First-principles data

Compound	Space group	Functional	Volume [Å³ per atom]
cubic yttrium dialuminide (YAl₂)	Fd-3m, No. 227	rev-vdW-DF2	20.3
monoclinic ordered Hf₀.₅Zr₀.₅Se₂	P2₁/m, No. 11	DFT (PBE)	23.5